Computed values

| compound | symmetry | system | method | result |
|---|---|---|---|---|
| YS | - | film with its surfaces parallel to the (001) planes, thickness ~11 Å, Lu replacing the outermost Y atoms | GGA-PBEsol | mean nearest-neighbor separation 2.642 angstrom; distance between the outermost atomic planes 8.445 angstrom; nearest-neighbour separation between a substitutional atom and the host film 2.544 angstrom |
| hexagonal Ru₅W(101̄0) slab | P6̄2m, no. 189 | t_film = 8.2 Å | r2SCAN meta-GGA | work function Φ 4.39 eV |
| monoclinic Bi₂O₂Se(1 0 0) slab | C2/c, no. 15 | t_film = 12.4 Å | r2SCAN meta-GGA | computed electronic band gap 1.81 eV |
| orthorhombic HfZn₂O₄(0 1 0) slab | Pbam, no. 55 | t_film = 9.6 Å | r2SCAN meta-GGA | surface energy 0.54 J/m² |